{"compound": "monoclinic Na₂Hg₂IrO₆", "space_group": "C2/m, #12", "method": "r2SCAN meta-GGA", "Ir–O nearest-neighbor distance [angstrom]": 1.86, "Hg–O nearest-neighbor distance [angstrom]": 2.02, "Na–O nearest-neighbor distance [angstrom]": 2.35}
{"compound": "tetragonal Rb₂K₅O₂Br₃", "space_group": "I4/mmm, #139", "method": "r2SCAN+rVV10", "average partial charge on rubidium by Bader partitioning [e]": 0.81, "average partial charge on potassium by Bader partitioning [e]": 0.79, "average partial charge on oxygen by Bader partitioning [e]": -1.52, "average partial charge on bromine by Bader partitioning [e]": -0.85}
{"compound": "orthorhombic LaPt₃B", "space_group": "Imma, #74", "method": "r2SCAN meta-GGA", "intraband plasma frequency [eV]": 2.77, "Fermi velocity v_F (rms) [×10⁵ m/s]": 2.86, "figure of merit ρ_0λ [×10⁻¹⁶ Ω m²]": 22.7, "ω_p,min [eV]": 2.41, "largest principal plasma frequency [eV]": 2.97, "ρ_0λ along the best axis [×10⁻¹⁶ Ω m²]": 17.8}
{"compound": "monoclinic SrSnO₃", "space_group": "C2/m, #12", "method": "r2SCAN meta-GGA", "Sn–O nearest-neighbor distance [angstrom]": 2.00, "Sr–O nearest-neighbor distance [angstrom]": 2.39}